r²SCAN predicts that monoclinic CuRh(SO₄)₂ (C2/m, No. 12) (remark: may be too low, without LO-TO splitting) has a highest phonon frequency of 1213 cm-1.
r2SCAN + spin-orbit coupling predicts that electrons in trigonal Ba₃Ga₂HfO₈ (P3̄m1, No. 164) has a highest power factor over relaxation time (300 K) of 2.7 ×10¹⁰ W/(m K² s), a highest power factor over relaxation time (600 K) of 7.2 ×10¹⁰ W/(m K² s) and a highest power factor over relaxation time (900 K) of 16 ×10¹⁰ W/(m K² s).
r²SCAN gives hexagonal La₃(TeO₆)(BO₃) (P6₃, No. 173) a mean phonon frequency (La) of 137 cm-1, a mean phonon frequency (B) of 902 cm-1, a mean phonon frequency (Te) of 257 cm-1 and a mean phonon frequency (O) of 431 cm-1.
r²SCAN gives tetragonal ordered CoPdAs₀.₅P₀.₅ (P4mm, No. 99) a resistivity at 300 K (a) of 27 μΩ cm and a resistivity at 300 K (c) of 28 μΩ cm.